formula; case; functional; remark; thermochemical threshold at 0 K [eV]
gas-phase dissociative electron attachment e⁻ + AlH(OSiMe3) → Al(OSiMe3) + H⁻; -; CCSD(T)//ωB97X-D3(BJ); not checked against measurements; 0.70
dissociative ionization of gas-phase OsS3 by electron impact to give OsS2⁺ + S + 2e⁻; -; ωB97M-V//ωB97X-D3(BJ); not checked against measurements; 13.39
the gas-phase dissociative ionization e⁻ + BuPO3H2 → CH2CH2P(O)(OH)2 + C2H5⁺ + 2 e⁻; parent molecule: butylphosphonic acid; B2GP-PLYP-D3(BJ)//ωB97X-D3(BJ); not checked against measurements; 11.73
gas-phase dissociative electron attachment e⁻ + InMe(NMe2)2 → In(NMe2)2 + CH3⁻; -; PBE0-D3(BJ)//ωB97X-D3(BJ); not checked against measurements; 2.60
the gas-phase ion-pair formation e⁻ + RhCl → Rh⁺ + Cl⁻ + e⁻; -; B2GP-PLYP-D3(BJ)//ωB97X-D3(BJ); "not checked against measurements; an atom's spin-orbit lowering may be too small"; 7.36
dissociative ionization of gas-phase NiPr2 by electron impact to give (CH3)2CHNC(CH3)2⁺ + H + 2e⁻; parent molecule: diisopropylaminyl radical; CCSD(T)//ωB97X-D3(BJ); not checked against measurements; 9.41
the gas-phase dissociative electron attachment e⁻ + AlOCl2 → AlOCl⁻ + Cl; -; CCSD(T)//ωB97X-D3(BJ); not checked against measurements; 1.51
the gas-phase dissociative ionization e⁻ + AlMe2(OiPr) → AlMe(OiPr)⁺ + CH3 + 2 e⁻; -; B2GP-PLYP-D3(BJ)//ωB97X-D3(BJ); not checked against measurements; 9.65
the gas-phase dissociative ionization e⁻ + InMe(Me-amd) → InMe + Me-amd⁺ (rearranged) + 2 e⁻; Me-amd: N,N'-dimethylacetamidinato; PBE0-D3(BJ)//ωB97X-D3(BJ); not checked against measurements; 10.10
the gas-phase dissociative ionization e⁻ + In(MeCp)Me2 → In(MeCp)Me⁺ + CH3 + 2 e⁻; -; B2GP-PLYP-D3(BJ)//ωB97X-D3(BJ); not checked against measurements; 8.17
gas-phase dissociative electron attachment e⁻ + ScCl2(NHMe) → ScCl(NHMe) + Cl⁻; -; PBE0-D3(BJ)//ωB97X-D3(BJ); not checked against measurements; 1.81
electron-impact ion-pair formation from gas-phase TiFCl3 giving TiCl3⁺ and F⁻; -; ωB97M-V//ωB97X-D3(BJ); not checked against measurements; 11.10
gas-phase dissociative electron attachment e⁻ + BMe2(PH3) → BMe(PH3)⁻ + CH3; -; CCSD(T)//ωB97X-D3(BJ); not checked against measurements; 3.55
gas-phase ion-pair formation e⁻ + ZrCl3(NMe2) → ZrCl2(NMe2)⁺ + Cl⁻ + e⁻; -; PBE0-D3(BJ)//ωB97X-D3(BJ); not checked against measurements; 8.22
gas-phase dissociative electron attachment e⁻ + HfMeF2 → HfMeF⁻ + F; -; PBE0-D3(BJ)//ωB97X-D3(BJ); not checked against measurements; 6.20
gas-phase ion-pair formation e⁻ + SiCl2(OtBu) → SiCl2⁻ + OtBu⁺ (rearranged) + e⁻; -; ωB97M-V//ωB97X-D3(BJ); not checked against measurements; 7.71
the gas-phase dissociative electron attachment e⁻ + GaMe(OH)2 → GaMe(OH)⁻ + OH; -; ωB97M-V//ωB97X-D3(BJ); not checked against measurements; 3.09
dissociative electron ionisation of an isolated ReO2F3 molecule giving neutral ReOF3, O⁺ and 2 outgoing electrons; -; PBE0-D3(BJ)//ωB97X-D3(BJ); not checked against measurements; 19.41
gas-phase dissociative electron attachment e⁻ + AlCl(OiPr) → Al(OiPr) + Cl⁻; -; PBE0-D3(BJ)//ωB97X-D3(BJ); not checked against measurements; -0.45
gas-phase dissociative electron attachment e⁻ + Se(NMe2)(OH) → Se(OH) + NMe2⁻; -; CCSD(T)//ωB97X-D3(BJ); not checked against measurements; 1.81
dissociative electron attachment to gas-phase MoCl(OH) yielding Cl⁻ and Mo(OH); -; ωB97M-V//ωB97X-D3(BJ); not checked against measurements; 0.68
the gas-phase dissociative electron attachment e⁻ + Mo(OEt) → Mo + OEt⁻; -; B2GP-PLYP-D3(BJ)//ωB97X-D3(BJ); not checked against measurements; 1.54
dissociative electron ionisation of an isolated CrOCl4 molecule giving neutral CrCl4, O⁺ and 2 outgoing electrons; -; B2GP-PLYP-D3(BJ)//ωB97X-D3(BJ); not checked against measurements; 15.96
dipolar dissociation (DD) channel e⁻ + SiH(SH) → [SH]⁻ + [SiH]⁺ + e⁻ (gas phase); -; B2GP-PLYP-D3(BJ)//ωB97X-D3(BJ); not checked against measurements; 9.44
the gas-phase dissociative ionization e⁻ + CF3SF5 → SF5⁺ + CF3 + 2 e⁻; parent molecule: trifluoromethylsulfur pentafluoride; B2GP-PLYP-D3(BJ)//ωB97X-D3(BJ); not checked against measurements; 12.32
gas-phase dissociative ionization e⁻ + ZnMe(OCH2CF3) → ZnMe + OCH2CF3⁺ (rearranged) + 2 e⁻; -; ωB97M-V//ωB97X-D3(BJ); not checked against measurements; 11.78
the gas-phase dissociative ionization e⁻ + AlCl(NMe3) → Al(NMe3) + Cl⁺ + 2 e⁻; -; r2SCAN-D4//ωB97X-D3(BJ); not checked against measurements; 18.14
electron-impact ion-pair formation from gas-phase YCl2I giving YClI⁺ and Cl⁻; -; B2GP-PLYP-D3(BJ)//ωB97X-D3(BJ); not checked against measurements; 8.24
the gas-phase dissociative electron attachment e⁻ + ClOF → ClO⁻ + F; -; B2GP-PLYP-D3(BJ)//ωB97X-D3(BJ); not checked against measurements; -0.73
the gas-phase dissociative ionization e⁻ + Hthd → (CH3)3CC(O)CHC(OH)C(CH2)(CH3)2⁺ (rearranged) + H + 2 e⁻; parent molecule: 2,2,6,6-tetramethyl-3,5-heptanedione (enol); ωB97M-V//ωB97X-D3(BJ); -; 9.47
the gas-phase dissociative electron attachment e⁻ + SiCl2Br → SiCl2 + Br⁻; -; CCSD(T)//ωB97X-D3(BJ); not checked against measurements; -1.20
dissociative ionization of gas-phase AsFBr2 by electron impact to give AsBr2⁺ + F + 2e⁻; -; PBE0-D3(BJ)//ωB97X-D3(BJ); not checked against measurements; 12.70